DFT results

crystal & symmetry & system & functional & result & expt. \\
\hline
beta-Ag$_{2}$MoO$_{4}$ & - & - & HSE06 & unit-cell parameter a 9.384 Å; density ρ 6.038 g/cm^3; average nearest-neighbor distance 1.978 Å; avg. distance from Mo to its 4 NNs 1.765 Å & a = 9.318 Å (β, cubic spinel), density = 6.18 g/cm³ (cubic, 298 K) \\
BeZnSi$_{2}$P$_{4}$ & I$\bar{4}$ & Zn-site Cu, 1 in 4 & r2SCAN & unit-cell parameter a 5.205 Å; length of lattice vector c 10.39 Å; mean dopant–neighbour distance over the 4 closest atoms 2.278 Å; per-atom volume change ΔV/V$_{0}$ -0.892 % & - \\
SrAu$_{2}$Al$_{2}$ & - & (100)-cut slab, about 9 Å thick (on the ordered crystal's own axes) & PBEsol & unit-cell parameter a 4.312 Å; b-axis lattice constant 11.31 Å; average nearest-neighbor distance 2.691 Å; thickness between the outermost atoms 6.323 Å & - \\
Fe$_{2}$AlGe & P4/mmm & - & PBEsol & unit-cell parameter a 3.990 Å; length of lattice vector c 2.847 Å & - \\